Simulation summary

La on Zr's site next to Ti on Zr's site in monoclinic ZrO2 in P21/c (charge 0, spin 1/2, about C1 symmetry, nucleus: Zr with 7 O at 2.02 to 2.36 Å, 2.18 Å from the atom with the most spin) was studied in DD-PBE0 on HSE06 geometries (remark: a lower, rearranged state exists; the isotropic part lacks core polarization), where its ⁹¹Zr dipolar hyperfine term T (A∥ = a_iso + 2T) equals -0.57 MHz.